{"formula": "W2AlGaS8", "sg": "Cm", "case": "+4.5% shear strain between [010] and [100]", "xc": "r2SCAN", "elastic strain energy [meV/atom]": 4.575, "shear stress τ [GPa]": 1.676}